Simulation summary

With r2SCAN on HSE06 geometries, we obtain for Fe on Ga's site next to Li on Ga's site in wurtzite GaN (space group P63mc) (charge 0, spin 5/2, about C1 symmetry) (remark: the ground state is unsure; may be spin-contaminated) a total spin population on the Fe atoms of 3.53 electrons, a total spin population on the Ga atoms of 0.12 electrons, a total spin population on the Li atoms of 0.02 electrons and a total spin population on the N atoms of 1.33 electrons.